(110)-oriented Sc3ZnAl2 surface (space group P4/mmm), 4.6-Å-thick slab | DFT (r2SCAN) | theoretical band gap 0.00 eV
InGaV2O8 (space group P2) | B1WC | theoretical band gap 2.95 eV
(110)-oriented SrCaSi surface (space group F-43m), 5.2-Å-thick slab | hybrid DFT (HSE06) | theoretical band gap 0.70 eV
UNI (space group P4/nmm) | HSE06+D3(BJ) (remark: doubtful) | theoretical band gap 1.09 eV